DFT results

Q: What does r2SCAN give for Fe3GeN (Cmcm, no. 63)?
A: The logarithmic volume derivative of the magnetic moment is 1.37 and the B is 103 GPa.